Computed values

According to GGA-PBE, a (11-20)-oriented surface of delta1-MoN (7.1 Å film) has a density of states at the Fermi level of 0.678 states/eV per atom. According to GGA-PBE, a (0001)-oriented surface of AuMg3 (P63/mmc) (17.1 Å film) has a vacuum work function of 3.30 eV. According to rVV10, ScAgBr4 (R-3m) (remark: doubtful) has a DOS near EF (about ±0.4 eV) of 0.891 states/eV per atom. According to HSE06, nitrogen substituting for oxygen (N_O) (3-fold site) in ordered Sn0.5Si0.5O2 (Cmmm) (1 in 16) has a computed energy gap between occupied and unoccupied states of 2.609 eV, a net magnetic moment of the simulation cell (spin only) of 1 μ_B and a max. atomic spin moment ms of 0.594 μ_B.